Calculated properties

LiLu$_2$RuO$_6$ (space group #14), -2.4% axial strain in the [010] direction | r2SCAN | max. atomic spin moment m$_s$: 1.763 μB | strain-induced change in total energy: 3.535 meV/atom | σ (uniaxial, tension positive): -4.312 GPa
ordered ZnS$_{0.5}$Te$_{0.5}$ (space group #160), ε$_{biax}$ = +1% in the (10$\bar{1}$0) plane | r2SCAN | strain-induced change in total energy: 1.621 meV/atom | mean in-plane normal stress in the tension-positive convention: 1.152 GPa